Computed values

- a-SiO2 terminated by OH at an areal density of 4.1 nm⁻², band of the Hf-N stretch of N bonded to two C and Hf (mixed with the N-C stretch of CH2 bonded to C and N; the 2nd highest in wavenumber of 3 such; one mode per cell) at the reacting site after the step O-H* + Hf(NEtMe)4 → O-Hf(NEtMe)3* + HNEtMe, cell area 1.5 nm²: r2SCAN+rVV10 (remark: one small patch, and a learned potential made the glass; the product may have lower forms) mean length of the stretching bonds 2.017 Å, Cartesian force constant between the bond's two atoms (along the bond) 19.2 eV/Å², share of the named motion in the band 34 %